First-principles data

1. Ti at the Σ5 (310)[001] symmetric tilt grain boundary in fcc Cu, one solute atom per 0.81 nm²: GGA-PBEsol (remark: only its sign in r2SCAN was checked against measurements) Rice-Wang change in the work of separation per solute atom (negative if embrittling) (solute at its most stable site on either fracture surface) 0.60 eV